Computed values

At the HSE06 level, Ge₄S₂SeTe (Pm) (Pm configuration, 67% heteroatomic pairs) shows a computed electronic band gap of 0.94 eV.